Simulation summary

Mo3Zn2N (space group #213) by r2SCAN → a-axis lattice constant 6.770 Å
MgFe2P2O8 (space group P1) by PBEsol → a-axis lattice constant 4.888 Å, cell parameter along the b axis 5.139 Å, cell length c 6.571 Å
Ca5In2 (space group #15) by r2SCAN → a-axis lattice constant 10.77 Å, cell parameter along the b axis 16.11 Å, cell length c 7.241 Å
LiLuNiGe (space group F-43m), Na substituting for Li, 1 in 8 by r2SCAN → a-axis lattice constant 6.196 Å, mean dopant-site bond length (CN = 8) 2.737 Å, relative change in volume per atom 1.458 %